We ran HSE06 on r2SCAN geometries on an H atom (of a hydroxyl; nearest O at 0.987 and 2.00 Å; its O has Zn at 2.01 Å (which has 4 O), In at 2.28 Å (6 O), In at 2.30 Å (5 O)) at interstitial H (charge +1; as a hydroxyl; nearest metals Zn at 2.4 Å, In at 2.6 Å, In at 2.7 Å, Zn at 2.9 Å and Zn at 3.0 Å) in amorphous InGaZnO4 (cooled at 3 K/ps) (remark: such values missed their lab check, which had only other elements; a learned potential made the glass) and found that its quadrupole coupling C_Q of ²H is 0.236 MHz and its field-gradient asymmetry η is 0.04.